CaHf(AsO4)2 in I-4m2
functional: HSE06
computed band gap: 5.70 eV

Li₂CoF₄ in C2/m
functional: r2SCAN+U
computed band gap: 3.80 eV

Li2PbMg3O6 in C2/m
functional: HSE06
computed band gap: 3.54 eV

PbCrPa₂O₈ in Cmmm
functional: HSE06
computed band gap: 0.72 eV

Cs₂K₂IrO₄ in C2/m
functional: HSE06
computed band gap: 2.36 eV

Ba4MgIn3 in P4/mmm
functional: r2SCAN
computed band gap: 0.00 eV

C₁₂H₁₀Br₂ in C2/c
functional: r2SCAN+rVV10
computed band gap: 3.02 eV

YMg₁₅ in P6̄m2
functional: r2SCAN
computed band gap: 0.00 eV